Calculated properties

## CuW3 [Fm-3m]
LAK results
theoretical energy gap: 0.00 eV

## C1 Ge3 [P-4m2, tetragonal]
GFN1-xTB (tight binding) results
c44: 50.36 GPa
Hill-averaged Poisson ratio: 0.285
Vickers hardness (empirical model): 7.444 GPa
longitudinal wave speed c_L in a polycrystal: 5.567 km/s
polycrystalline shear wave velocity: 3.053 km/s
θ_D from elastic constants: 386.4 K

## S2 Se2 V1 W1, two-dimensional structure
PBEsol results
average DOS within approximately ±0.2 eV of the Fermi level: 0.589 states/eV per atom

## Ge2 O8 Si1 Zr1 [C2, monoclinic]
PBEsol results
V/N: 16.9 Å³ per atom